Simulation summary

Compound  Symmetry  Case  Theory  Remark  Result
monoclinic Co3Ni8  #12  -  DFT-LDA  -  electronic density of states near the Fermi level (within about 0.4 eV) 1.335 states/eV per atom; near-EF spin polarization -63.53 %; max. atomic spin moment ms 1.630 μB
orthorhombic La2Zn4Ga3Sn  #21  -  r2SCAN meta-GGA  -  a-axis length 6.186 angstrom; lattice constant b 6.197 angstrom; c-axis lattice parameter 10.64 angstrom
orthorhombic Sc5PtPd2  #69  neutral palladium vacancy (V_Pd), relative to the pure elements, supercell of 32 atoms  SOGGA11  doubtful: it includes the strain energy of another functional's geometry  defect formation enthalpy ΔHf 1.64 eV
orthorhombic Nb2CoIr  #31  -  TASK  -  electronic density of states near the Fermi level (within about 0.4 eV) 0.639 states/eV per atom
hexagonal HfNbN2  #187  bismuth substitutional on niobium (Bi_Nb) (site 1 of 2), on 1 of 12 sublattice sites  DFT (PBEsol)  -  electronic density of states near the Fermi level (within about 0.4 eV) 0.304 states/eV per atom
orthorhombic Al2B3N5  #44  gallium substitutional on boron (Ga_B) (site 2 of 2), on 1 of 15 sublattice sites  mBEEF  doubtful: it includes the strain energy of another functional's geometry  substitution energy E_sub 1.54 eV
tetragonal LiF  #139  oxygen substitutional on fluorine (O_F), biaxial ε∥ = -1.6% on (001), 6.25% O  DFT-LDA  -  total spin magnetic moment of the cell 1 μB; max. atomic spin moment ms 0.480 μB
monoclinic Y2Al3Si2 (001) surface  #12  12.9 Å thick  HSE06 hybrid DFT  -  workfunction 3.74 eV
tetragonal MgZr2Pt  #99  neutral platinum-on-magnesium antisite (Pt_Mg), relative to the pure elements, supercell of 32 atoms  PET-MAD-S 1.6 (machine-learned potential)  -  defect formation enthalpy ΔHf -1.36 eV
monoclinic Co2PtNi8  #12  -  SevenNet-l3i5 (machine-learned potential)  -  bulk modulus K 228 GPa
cubic K2NaZnF6 (110) surface  #225  11.7 Å thick  DFT (PBEsol)  -  electronic density of states near the Fermi level (within about 0.2 eV) 0.804 states/eV per atom
orthorhombic K2NaLi3Ni2O4  #21  -  DFT (PBEsol)  -  density 3.111 g/cc; average nearest-neighbor distance ⟨dNN⟩ 2.072 angstrom; a-axis length 5.946 angstrom; lattice constant b 9.156 angstrom; c-axis lattice parameter 5.949 angstrom; avg. distance from Na to its 4 NNs 2.291 angstrom
monoclinic Ti4VGe3  #15  -  OFR2  -  electronic density of states near the Fermi level (within about 0.4 eV) 0.826 states/eV per atom
trigonal In4Ga4P3As5  #156  neutral indium-on-arsenic antisite (In_As) (site 3 of 5), relative to the pure elements, supercell of 48 atoms  r2SCAN+D3(BJ)-ATM  -  defect formation enthalpy ΔHf 2.41 eV
Sr3IrN3  P63/m  (0001) surface, 10.5 Å film  r2SCAN+D3(BJ)  -  electronic density of states near the Fermi level (within about 0.2 eV) 0.824 states/eV per atom
triclinic Al12GeP7As2Sb2  #1  distant pair  HSE06 hybrid DFT  doubtful: it includes the strain energy of another functional's geometry  defect pairing energy (negative when pairing is favourable) -0.070 eV
Mn5Si3-type Zr5Si3  #193  tantalum substitutional on zirconium (Ta_Zr) (8-fold site), on 1 of 20 sublattice sites  r2SCAN meta-GGA  -  a-axis length 7.970 angstrom; c-axis lattice parameter 5.552 angstrom; mean distance between the dopant and its 8 nearest neighbours 2.772 angstrom; relative change in volume per atom -0.988 %
Sc3FeSi3  C2/m  Co substituting for Fe, 1 in 6  HISS  -  electronic density of states near the Fermi level (within about 0.4 eV) 0.379 states/eV per atom
CrMnIrSi  F-43m  (110) surface, 8.2 Å film  HSE06 hybrid DFT  doubtful  workfunction 4.64 eV
trigonal CoAuAgSn2  #156  -  vdW-DF2  -  electronic density of states near the Fermi level (within about 0.2 eV) 0.439 states/eV per atom; near-EF spin polarization -6.54 %; max. atomic spin moment ms 0.117 μB
tetragonal LaCu2BiO2Te2  #99  neutral oxygen vacancy (V_O), supercell of 32 atoms  HSE06 hybrid DFT  -  calculated largest energy gap near the Fermi level 0.984 eV; calculated HOMO-LUMO gap 0.984 eV
rhombohedral RbAu3Si (11-20) surface  #160  6.8 Å thick  r2SCAN meta-GGA  -  E_vac − E_VBM 3.68 eV
UCuSb2  P4/nmm  (100) surface, 12.9 Å film  DFT (PBEsol)  -  average nearest-neighbor distance ⟨dNN⟩ 2.807 angstrom; slab thickness d between the centres of the outermost atoms 11.01 angstrom; shortest nearest-neighbor distance 2.550 angstrom
Sc3GaO  -  (110) film, slab thickness of about 13 Å, surface indexed in the ordered cell  BEEF-vdW  -  workfunction 3.25 eV